Simulation summary

With vdW-DF3-opt2, we obtain for Mg2Al2Se4S [P-3m1] a calculated band gap of 1.3 eV.